Al2 As1 Ga1 N2 (space group P3m1, no. 156) was studied in LAK, where its DOS near E_F (about ±0.4 eV) equals 0.099 states/eV per atom.
Fe1 Mn2 Ni8 Pt1 (space group Cm, no. 8) (+0.8% (100) biaxial strain) was studied in HSE06, where its DOS near E_F (about ±0.4 eV) equals 0.200 states/eV per atom, its spin polarization P close to the Fermi level equals 4.96 % and its highest spin magnetic moment among all atomic sites equals 3.929 μB.
Within HSE12, Cr2NiCu (space group P4/mmm) (remark: doubtful: it relaxed to a cell whose proportions differ from the given one's by over 8%) is found to have a DOS near E_F (about ±0.4 eV) of 0.409 states/eV per atom and a highest spin magnetic moment among all atomic sites of 3.845 μB.
Ti5Se6Te4 (space group P-3m1) was studied in rev-vdW-DF2, where its DOS near E_F (about ±0.4 eV) equals 0.482 states/eV per atom.
Within LDA, Cd1 Se4 W1 (space group P2/c, no. 13) is found to have a DOS near E_F (about ±0.4 eV) of 0.334 states/eV per atom.
Within HSE06, B1 Fe2 Ni1 (space group I-4, no. 82) (+4.5% strain applied along the [100] axis) (remark: doubtful: the cells may differ in a second way, such as a distortion that only some of them made, so their differences needn't come from the stated change) is found to have a DOS near E_F (about ±0.4 eV) of 0.314 states/eV per atom, a spin polarization P close to the Fermi level of -36.16 % and a highest spin magnetic moment among all atomic sites of 3.193 μB.
Co2 Hf1 Si6 Ti1 Zr2 (space group Cm, no. 8) was studied in PBEsol, where its DOS near E_F (about ±0.4 eV) equals 0.725 states/eV per atom.
TiAg (space group P4/mmm) was studied in PBEsol, where its DOS near E_F (about ±0.4 eV) equals 1.187 states/eV per atom and its E − E(R-3m ordering) equals -70.38 meV/atom.